HCl/Rh(111) / rev-vdW-DF2 / shortest Cl–Rh bond length between adsorbate and surface: 2.55 Å / d_Cl–H of the adsorbed species: 1.31 Å